First-principles data

## S4 Se2 Sn3, free-standing 2D crystal
optB86b-vdW results
remark: doubtful
ionization energy: 6.5 eV

## rock salt InSe, Sc_In defect, Sc doping level: 12.5%
PBEsol+SOC results
remark: doubtful: the k-mesh, or the interpolation on it, may be too coarse
density of states within about 0.4 eV of the Fermi level: 0.412 states/eV per atom